Calculated properties

Calculations on TlBrF (space group Pm) with r2SCAN+rVV10 yield a F 2p electron count per atom (filled states) of 5.6 and a DOS-weighted average of E − E_VBM over occupied F 2p states of -3.08 eV.

Calculations on cubic F12 Hg3 K1 Rb4 (space group Im-3m, No. 229) with r2SCAN meta-GGA yield a F 2p electron count per atom (filled states) of 5.7 and a centre of gravity of the occupied F 2p states with respect to the Fermi energy of -2.74 eV.

With r2SCAN meta-GGA, we obtain for triclinic Gd1 Li1 O8 W2 (space group P-1, No. 2) an O 2p electron count per atom (filled states) of 4.8 and a DOS-weighted average of E − E_VBM over occupied O 2p states of -2.13 eV.

Calculations on monoclinic Ni3 Sb5 Sn1 (space group P2/m, No. 10) with r2SCAN meta-GGA yield a Sb 5s electron count per atom (filled states) of 1.7, a centre of gravity of the occupied Sb 5s states with respect to the Fermi energy of -9.45 eV, a Sb 5p electron count per atom (filled states) of 3.3 and a centre of gravity of the occupied Sb 5p states with respect to the Fermi energy of -3.32 eV.

With r2SCAN+rVV10, we obtain for C4H6N2O4 (space group P-1) a C 2p electron count per atom (filled states) of 2.1, a DOS-weighted average of E − E_VBM over occupied C 2p states of -5.44 eV, a H 1s electron count per atom (filled states) of 0.6, a DOS-weighted average of E − E_VBM over occupied H 1s states of -5.96 eV, an O 2p electron count per atom (filled states) of 4.5 and a DOS-weighted average of E − E_VBM over occupied O 2p states of -3.19 eV.

With r2SCAN meta-GGA, we obtain for monoclinic Hf2 Ni7 (space group C2/m, No. 12) a Hf 5d electron count per atom (filled states) of 3.2, a centre of gravity of the occupied Hf 5d states with respect to the Fermi energy of -2.88 eV, a Ni 3d electron count per atom (filled states) of 8.8 and a centre of gravity of the occupied Ni 3d states with respect to the Fermi energy of -2.03 eV.

Calculations on orthorhombic Au1 C4 Sc6 (space group Cmcm, No. 63) with r2SCAN meta-GGA yield a Sc 3d electron count per atom (filled states) of 1.7, an Au 5d electron count per atom (filled states) of 9.6, a centre of gravity of the occupied Au 5d states with respect to the Fermi energy of -5.50 eV, a C 2p electron count per atom (filled states) of 3.5 and a centre of gravity of the occupied C 2p states with respect to the Fermi energy of -1.74 eV.

Calculations on triclinic Ge1 Ni2 O6 Sc1 (space group P1, No. 1) with r2SCAN+U yield a Ge 4p electron count per atom (filled states) of 0.9, a DOS-weighted average of E − E_VBM over occupied Ge 4p states of -5.07 eV, an O 2p electron count per atom (filled states) of 5.0 and a DOS-weighted average of E − E_VBM over occupied O 2p states of -3.16 eV.

With r2SCAN meta-GGA, we obtain for rhombohedral In1 Rh1 Ru2 Sc4 (space group R-3m, No. 166) an In 5s electron count per atom (filled states) of 1.2, a centre of gravity of the occupied In 5s states with respect to the Fermi energy of -6.38 eV, an In 5p electron count per atom (filled states) of 2.6 and a centre of gravity of the occupied In 5p states with respect to the Fermi energy of -2.48 eV.

With r2SCAN meta-GGA, we obtain for tetragonal As3 Cu1 Pt4 Sr2 (space group P-4m2, No. 115) a Pt 5d electron count per atom (filled states) of 9.0, a centre of gravity of the occupied Pt 5d states with respect to the Fermi energy of -3.57 eV, a Cu 3d electron count per atom (filled states) of 9.8, a centre of gravity of the occupied Cu 3d states with respect to the Fermi energy of -2.56 eV, an As 4s electron count per atom (filled states) of 1.7 and a centre of gravity of the occupied As 4s states with respect to the Fermi energy of -11.97 eV.

Calculations on tetragonal Cl10 O1 Rb4 Ru2 (space group I4/mmm, No. 139) with r2SCAN+rVV10 yield a Rb 4p electron count per atom (filled states) of 6.0, a DOS-weighted average of E − E_VBM over occupied Rb 4p states of -9.22 eV, a Ru 4d electron count per atom (filled states) of 6.3, a DOS-weighted average of E − E_VBM over occupied Ru 4d states of -2.69 eV, an O 2p electron count per atom (filled states) of 4.5 and a DOS-weighted average of E − E_VBM over occupied O 2p states of -6.05 eV.

With r2SCAN meta-GGA, we obtain for hexagonal Mn12 P7 Sr2 (space group P-6, No. 174) a Mn 3d electron count per atom (filled states) of 5.7, a centre of gravity of the occupied Mn 3d states with respect to the Fermi energy of -3.09 eV, a P 3p electron count per atom (filled states) of 4.2 and a centre of gravity of the occupied P 3p states with respect to the Fermi energy of -4.63 eV.